Simulation summary

formula; case; functional; remark; result
the reaction CH3CHCH2* → CH3CCH2* + H* on Al/Rh-terminated RhAl(110); -; optB88-vdW//rev-vdW-DF2; the same calculation in rev-vdW-DF2 missed its lab check; "activation barrier from the adsorbed reactant 0.95 eV; energy of the transition state relative to the gas-phase reactant -0.03 eV"
an isolated pair of neutral Ga and Ge atoms; lowest electronic state found, relative to the separate atoms; scalar-relativistic PBE0; not checked against measurements; "interaction energy (0.25 Å apart) 10104.4 eV; interaction energy (0.3 Å apart) 6667.8 eV; interaction energy (0.35 Å apart) 4401.8 eV; interaction energy (0.4 Å apart) 3004.7 eV; interaction energy (0.45 Å apart) 2138.5 eV; interaction energy (0.5 Å apart) 1564.7 eV"
bare (100)-oriented TiN relative to amorphous Si3N4 with surface group densities of 4.3 nm⁻² for NH2 and 4.3 nm⁻² for NH; "initial uptake of tricarbonyl(1,3-cyclohexadiene)ruthenium after the inhibitor butanal (100 Pa; a full layer wherever it stays), gas-phase precursor at a pressure of 10 Pa"; transition-state theory on rev-vdW-DF2//r2SCAN+rVV10 (no better than guessing on published processes); "this method missed its lab check on sticking probabilities; first steps on ideal surfaces, not a film's selectivity; one patch of a glass that a learned potential made; the slab has a lower form; this approach missed its lab check on selectivity; uptake on TiN(100) may be too low"; "log10 of the uptake rate on TiN(100) over that on Si3N4 (150 °C) -44.8; log10 of the uptake rate on TiN(100) over that on Si3N4 (250 °C) -36.6; log10 of the uptake rate on TiN(100) over that on Si3N4 (350 °C) -31.1"
neutral hydrolysis of the Si–H bond of SiGe in aqueous media (cluster model: Si(GeH3)2(OH)–H); in neat water with 3 additional explicit waters, associative route; PBE0-D3(BJ)/SMD//B3LYP-D4; this method missed its lab check; "Gibbs energy of the reactant complex relative to the separated reactants (25 °C) 7.1 kJ/mol; Gibbs energy of the intermediate relative to the separated reactants (adduct, 25 °C) 82.8 kJ/mol; Gibbs energy of the second transition state relative to the separated reactants (Si-H breaks and H transfer, 25 °C) 92.1 kJ/mol; Gibbs energy of the product complex relative to the separated reactants (25 °C) -56.6 kJ/mol"